| formula | symmetry | functional | median optical excitation energy [eV] |
|---|---|---|---|
| SnMgSe2 | Pmmn | r2SCAN+rVV10 | 2.781 |